Compound & Space group & Case & Theory & Remark & Result \\
\hline
MgGa2SnAs4 & I-42m & Cd substituting for Ga, 1 in 10 & DFT-r2SCAN & doubtful & substitutional energy 1.01 eV \\
PtAu4Cu5 & P4/mmm & - & DFT-r2SCAN & - & a 2.816 Å; c 18.03 Å; density ρ 15.11 g/cm^3; mean nearest-neighbour distance 2.676 Å; separation of the closest pair of atoms 2.620 Å \\
YbAl$_2$Ge$_2$(0001) surface & P$\bar{3}$m1, trigonal & t$_{film}$ = 13.5 Å & DFT-HSE06 & - & calculated energy gap 0.00 eV \\
Ti$_3$Pd$_3$Ge$_2$Si(10$\bar{1}$0) surface & P$\bar{6}$2m, hexagonal & t$_{film}$ = 11.3 Å & HSEsol & - & calculated energy gap 0.00 eV \\
Cu$_2$I$_3$(010) surface & Cc, monoclinic & t$_{film}$ = 18.4 Å & DFT-HSE06 & - & near-Fermi-level density of states (DOS, window half-width ≈ 0.2 eV) 0.738 states/eV per atom \\
Ca$_2$Pt$_2$Pd$_2$P$_3$ & I$\bar{4}$m2, tetragonal & neutral point defect V$_{\mathrm{P}}$ (5-fold site), 36-atom simulation cell & rev-vdW-DF2 & - & near-Fermi-level density of states (DOS, window half-width ≈ 0.4 eV) 0.415 states/eV per atom \\
Ga$_4$As$_3$Sb & C222$_1$, orthorhombic & point defect Se$_{\mathrm{As}}$ (site 1 of 2), 1 out of 12 & DFT-r2SCAN & - & a 11.64 Å; b-axis length 11.61 Å; c 5.807 Å; mean distance between the dopant and its 4 nearest neighbours 2.593 Å; ΔV/V (per-atom volumes) 1.437 % \\
CoAgAl$_2$(100) surface & I$\bar{4}$m2, tetragonal & t$_{film}$ = 11.0 Å & DFT (LDA) & doubtful: it includes the strain energy of another functional's geometry & γ$_{surf}$ 1.73 J/m2 \\
Pb$_4$S$_2$SeTe(10$\bar{1}$0) surface & R$\bar{3}$m, rhombohedral & t$_{film}$ = 3.7 Å & DFT-PBEsol & - & E$_{vac}$ − E$_{CBM}$ 3.90 eV \\
AgCuAl$_4$ & P3m1, trigonal & - & DFT-PBEsol & - & near-Fermi-level density of states (DOS, window half-width ≈ 0.4 eV) 0.323 states/eV per atom \\
TlHBr2 & I4/mcm & (100) surface, 11.0 Å film & HISS & - & IP 6.96 eV \\
4H-silicon carbide & - & point defect Ni$_{\mathrm{Si}}$ (site 2 of 2), 1 out of 16 & DFT-HSE06 & doubtful & total magnetization of the cell 2 μ_B; largest single-site spin moment (m$_{max}$) 1.338 μ_B \\
CuAl$_{11}$ & C2/m, monoclinic & - & DFT-r2SCAN & - & a 14.40 Å; b-axis length 2.797 Å; c 9.254 Å; density ρ 3.212 g/cm^3; mean nearest-neighbour distance 2.741 Å; lattice parameter β (conventional cell) 91.30 deg \\
Nb3Mn5Co3Al & P3m1 & - & DFT-PBEsol & - & a 4.700 Å; c 7.688 Å \\
Hf$_2$ZrS$_2$Se$_4$ & - & neutral point defect S$_{\mathrm{Se}}$ (next to 2 Hf and 1 Zr) in a sheet, 27-atom simulation cell & DFT-r2SCAN & - & geometric thickness (center to center of the outermost atoms) 3.168 Å; average nearest-neighbor outward relaxation at the defect site -0.017 Å; maximum host-atom displacement 0.023 Å \\
Sr4Bi2O & P21/m & neutral Bi interstitial, 28-atom cell & DFT-HSE06 & - & calculated largest energy gap near the Fermi level 0.269 eV; calculated E$_{LUMO}$ − E$_{HOMO}$ 0.269 eV; total magnetization of the cell 1 μ_B; largest single-site spin moment (m$_{max}$) 0.201 μ_B \\